Computed values

r2SCAN gives the nitrogen–silicon complex (N_O–Si_Hf) in ferroelectric orthorhombic hafnium dioxide (remark: some electrons of N_O–Si_Hf(-3) may be the host's own) an E_bind ((N_O-Si_Hf)^{3-} from N_O^{-} + Si_Hf^{2-}, positive means attraction) of -0.28 eV.